Within DFT-PBE, GeSi3O8 (space group C2) (-2.25% equibiaxial strain in (001)) is found to have a longest distance from Ge to its first shell of neighbours of 1.755 Å and a strain normal to the (001) plane of -0.013 %.
Pd2GeBi (space group Cm) (under an applied pressure of 7.5 GPa) was studied in DFT-PBE, where its longest distance from Ge to its first shell of neighbours equals 2.930 Å and its change in volume equals -6.229 %.
Within DFT-PBE, HfTiGeSi3 (space group C2) (-1.2% equibiaxial strain in (001)) is found to have a longest distance from Ge to its first shell of neighbours of 3.304 Å and a strain normal to the (001) plane of 0.394 %.
Within DFT-PBE, Ti2SiGe (space group Pmmm) (-0.5% equibiaxial strain in (001)) is found to have a longest distance from Ge to its first shell of neighbours of 2.931 Å and a strain normal to the (001) plane of 0.678 %.